Calculated properties

## CO2 (Pa-3)
CAM-B3LYP results
calculated energy gap at the CAM-B3LYP level: 11.62 eV